We ran DD-RSH-CAM on indium replacing zirconium in HfZrO$_{4}$ (HZO) in P2$_{1}$ (ordered alloy) (remark: this method missed its lab check) and found that its charge-state transition level (+/-) referenced to the VBM is 1.59 eV.

When the elementary step CH$_{3}$CHCH$_{2}$* → CH$_{3}$CCH$_{2}$* + H* on the Al/Cu-terminated η2-CuAl(001) surface, with cell axes ordered b < c < a is calculated with r2SCAN+rVV10//rev-vdW-DF2 (remark: not checked against measurements), the reaction energy with each species adsorbed separately is 0.72 eV.

When an O atom (neighbours Ga at 1.84 Å (which has 4 O), In at 2.07 Å (5 O), In at 2.15 Å (5 O)) in low-density non-crystalline InGaZnO$_{4}$ (mass density 5.53 g/cm³) (melt-quench model no. 6, without defects, 1 eV smearing, energy calibration from the experimental ZnO peak position) is calculated with LAK with a full core hole on r2SCAN geometries (remark: not checked against measurements; a learned potential made the glass), the oxygen K-edge photoabsorption cross section at peak 1 of 3 is 0.87 Mb, the O K-edge XANES peak height (absolute cross section, 2nd of 3 peaks) is 0.75 Mb and the σ$_{peak}$ (O K-edge XAS, peak 3 of 3) is 0.44 Mb.

When single Cl atom on free-standing 1L h-BN with a single B vacancy rimmed by 3 substitutional O atoms is calculated with r2SCAN+rVV10 (remark: r2SCAN+rVV10 missed the one such barrier measured; bonds of the sheet break open), the saddle-point energy for passage through the sheet relative to the isolated atom is 2.83 eV, the energy at the penetration saddle point, ½ Cl$_{2}$ reference is 4.12 eV and the ΔE$_{TS}$ (permeation, pristine-sheet adatom reference) is 3.47 eV.

We ran r2SCAN on an O atom (bonded to 2 In and 1 Ga at 1.90 to 2.11 Å) in amorphous In-Ga-Zn oxide (In:Ga:Zn = 3:1:1) (defect-free, quenched sample 8) (remark: such values missed their lab check; a learned potential made the glass) and found that its C_Q(¹⁷O) is 4.97 MHz and its EFG tensor asymmetry is 0.22.

We ran r2SCAN ΔSCF on antisite gallium on the arsenic sublattice adjacent to oxygen replacing arsenic in GaAs (gallium(III) arsenide) (charge -1, atom: As with 4 Ga at 2.43 to 2.48 Å, 3.9 Å from the defect) (remark: such values missed their lab check; one k-point can split like atoms by about 0.3 eV) and found that its ΔBE(As 3d) vs. defect-free bulk is -0.38 eV, its As 3d initial-state CLS vs. defect-free bulk is -0.36 eV and its ΔE$_{B}$(As 3d) due to final-state effects (vs. the pristine host) is -0.02 eV.

When an ordered monolayer of the phosphonic acid C7H9O3P (R-PO(OH)2 → RPO3H* + ½ H2, R = benzyl) on clean W(110) (4.72 molecules/nm², 2 per cell) is calculated with rev-vdW-DF2 (remark: this kind of calculation missed its lab check; such changes were mostly too negative), the overlayer-induced change in work function ΔW is -2.62 eV.

When a C atom (bonded to H, 2 C and Zr; one of 2 alike) of intact adsorbed ZrCp(NMe2)3 on hydroxylated m-ZrO$_{2}$($\bar{1}$11) slab with 4.5 bridge-bonded OH per nm² of surface (0.75 nm⁻² coverage) is calculated with r2SCAN ΔSCF on r2SCAN+rVV10 geometries (remark: its lab check passed, but had no case like this; partly dissociated, with a bond stretched by over 18%; a bond of the surface opens), the C 1s core-level binding energy (CLBE, from the surface's pre-adsorption vacuum level, aligned to one measured peak) is 288.28 eV.

We ran r2SCAN on r2SCAN+rVV10 geometries on a slab model of the tetragonal ZrO$_{2}$ (101) surface (P42/nmc, free-standing, 6 cation layers) (both faces clean, 1 O vacancy and 2 substitutional Sc (Zr site, mid-film) per 45 Å² cell, (hkl) in the 3.6 × 3.6 × 5.2 Å setting) (remark: not checked against measurements; the doped film is only metastable; includes a rearrangement of a face) and found that its Sc incorporation energy from bixbyite Sc$_{2}$O$_{3}$ with monoclinic ZrO$_{2}$ formed is 0.466 eV per Sc and its magnitude of the change in the vacuum-level step ΔE$_{vac}$ due to doping is 0.36 eV.

When cleavage through a sheet of interstitial B in the (111) plane of Rh (rhodium metal) in Fm$\bar{3}$m (4.0 B atoms/nm² (1 per 4 primitive surface cells), charge-neutral supercell, cleaved between atomic layers 2.19 Å apart, B on the relaxed cleavage surface) is calculated with r2SCAN (remark: r2SCAN probably overstates the clean faces' magnetism), the net Bader charge of boron is 0.42 e, the minimum B-Rh distance is 1.963 Å and the B height above the topmost host atom is 1.12 Å.

We ran HSE06 on an O vacancy near the SiO$_{2}$/polar-Al$_{0.25}$Ga$_{0.75}$N interfaces (1.0 Å into the a-SiO$_{2}$ layer from interface 1 with the (0001) metal face of Al$_{0.25}$Ga$_{0.75}$N, bonded to 1 Al and 1 Si) (remark: one site in one model; a metastable level; this method missed its lab check; includes rebonding) and found that its ε$_{vert}$(+1→0) − E$_{VBM}$(Al$_{0.25}$Ga$_{0.75}$N) is 3.48 eV, its relaxation energy after the vertical transition from charge +1 to 0 is 1.63 eV, its ε$_{vert}$(0→+1) − E$_{VBM}$(Al$_{0.25}$Ga$_{0.75}$N) is 0.37 eV, its relaxation energy after the vertical transition from charge 0 to +1 is 1.49 eV and its configuration coordinate displacement ΔQ for the +1/0 transition is 3.9 amu^½ Å.

When scandium replacing aluminum in Al$_{7}$InN$_{8}$ in Cm (ordered alloy, Wyckoff position 2a, coordinated by 4 N at an average distance of 1.91 Å) is calculated with r2SCAN, the d$_{min}$(Sc–N), q = +1 is 2.06 Å, the off-center distance of the Sc dopant, charge state +1 is 0.06 Å, the d$_{min}$(Sc–N), q = 0 is 2.05 Å and the off-center distance of the Sc dopant, charge state 0 is 0.04 Å.

We ran PBEsol ΔSCF on r2SCAN+rVV10 geometries on a C atom (in C9H24HfN3; bonded to 3 H and N; one of 3 alike) of the adsorbed product of the step O-H* + Hf(NEtMe)4 → O-Hf(NEtMe)3* + HNEtMe on chlorine-passivated α-Al$_{2}$O$_{3}$(0001), 5.1 terminal Cl + 5.1 bridging OH per nm² (0.73 nm⁻² coverage) (remark: not checked against measurements; the product may have lower forms) and found that its C 1s binding-energy shift relative to gas-phase Hf(NEtMe)4 (C bonded to 3 H and N), averaged over 4 atoms of this kind is 1.23 eV.

When H(ads) on Mo$_{3}$Si(110) (Si termination, Cl precoverage 8.9 nm⁻²) (A = 1.35 nm²) is calculated with rev-vdW-DF2 (remark: this method missed its lab check on clean surfaces), the formation energy referenced to gas-phase H$_{2}$ is -0.23 eV and the E$_{ads}$ − E$_{ads}$(clean surface), positive if weaker is -0.14 eV.

We ran PBEsol on HSE06 geometries on substitutional sulfur adjacent to substitutional selenium in Si (silicon) (charge +1, spin 1/2, about C3v symmetry, nucleus: S with 3 Si at 2.29 Å, part of the defect, 2.29 Å from the atom with the most spin) (remark: probably depends on the cell's size; sensitive to the k-mesh; the isotropic part lacks core polarization) and found that its ³³S Fermi contact hyperfine coupling is 94.8 MHz and its ³³S axial hyperfine coupling constant b (where A∥ = a + 2b) is 0.51 MHz.

We ran rev-vdW-DF2 on the reaction Ru(acac)3* + O* → Ru(acac)2* + CH3C(O)2CHC(CH3)O* on Ru(10-15) precovered with 5.9 O per nm² (1.69 nm² cell, acac: acetylacetonate) (remark: this method missed its lab check on clean surfaces' barriers; the layer rearranges into a higher form than its reference, and a lower one may exist; the search may have missed a lower arrangement of the layer; the barrier may be too low, as DFT didn't follow the whole path; DFT didn't follow the whole path) and found that its energy barrier measured from the isolated adsorbed reactants is 1.82 eV.

When a free-standing 0.21 nm thick (100) film of W$_{2}$N (ditungsten nitride) in I4$_{1}$/amd (1-atom-thick layer) is calculated with RPBE on rescaled r2SCAN geometries (remark: not checked against measurements), the energy ΔE above the bulk crystalline phase (T = 0 K) is 1.635 eV atom⁻¹ and the effective surface energy γ$_{eff}$ at 0 K (excess energy per nominal area) is 2.29 J/m2.

We ran r2SCAN on chlorine replacing carbon adjacent to an oxygen interstitial in 4H-silicon carbide (4H polytype, charge +3, on the C site with 4 Si at 1.88 to 1.90 Å, atom: C with 1 O at 1.43 Å and 3 Si at 1.81 to 1.88 Å, 1.4 Å from the defect) and found that its C Bader charge q (ground state) is -1.52 e and its change in C Bader charge relative to the perfect crystal is 1.21 e.

When an In atom (bonded to 6 O; 3.94 Å from the defect) at an O vacancy holding two H (charge +2; as one H on metal and a hydroxyl; the missing O was bonded to 4 In; nearest metals In at 2.1 Å, In at 2.1 Å, In at 2.4 Å, In at 2.6 Å and In at 3.5 Å) in amorphous In$_{2}$O$_{3}$ is calculated with LAK on r2SCAN geometries (remark: such values missed their lab check, which had only other elements; a learned potential made the glass), the C_Q(¹¹⁵In) is -118 MHz.

When an ordered monolayer of the thiol C6H5F9S (R-SH → RS* + ½ H2, R = 1H,1H,2H,2H-perfluorohexyl) on bare Cu(100) (2.63 molecules per nm², 1 per cell) is calculated with r2SCAN+rVV10 on rev-vdW-DF2 geometries (remark: this kind of calculation missed its lab check; without the metal adatoms that real thiolates bind; such changes were mostly too negative), the overlayer-induced change in work function ΔW is -0.75 eV.

When the band of the in-plane vibration of H bonded to three Mo (mixed with the up-and-down vibration of H bonded to three Mo; 2 modes per cell) at the reacting site after the step Me* → CH2* + H* (earlier: Me is adsorbed alone) on clean Mo(110) (simulation cell of 1.1 nm²) is calculated with r2SCAN+rVV10 (remark: such values missed their lab check in r2SCAN+rVV10; the product may have lower forms), the harmonic wavenumber of the lowest mode in the band is 780 1/cm and the harmonic vibrational frequency of the band's highest mode is 815 1/cm.

When atomic I adsorbed on Al-terminated θ-CuAl2(001) precovered with 6.8 I per nm² (A = 1.46 nm²) is calculated with r2SCAN+rVV10//rev-vdW-DF2 (remark: the same calculation in rev-vdW-DF2 missed its lab check on clean surfaces; the surface itself rearranges), the ΔE$_{ads}$ (negative for stable adsorption) is -1.51 eV and the E$_{ads}$ − E$_{ads}$(clean surface), positive if weaker is 1.47 eV.

We ran r2SCAN on an ordered alloy with Te on 1 of 8 N sites in AlN (aluminum nitride) in P6$_{3}$mc (wurtzite-type, modeled with an uncharged Al$_{8}$N$_{7}$Te cell in space group P3m1) (remark: good to about 1 Å³) and found that its volume change per Te atom relative to the pure host is 26.6 Å3.

We ran HSE06+D3(BJ) on an O dangling bond (backed by one Si) with added H near the interface of amorphous SiO2 on monolayer MoS2 (d$_{int}$ = 1.1 Å (in a-SiO$_{2}$, from interface #1)) (remark: one site in one model; includes a wider rearrangement of the stack; the defect moves or rebonds away from this site; a lower structure may be missing; this method missed its lab check) and found that its binding energy (positive if bound) relative to interstitial H 5.1 Å into the amorphous SiO2 (Fermi level at the VBM of monolayer MoS2) is 2.31 eV.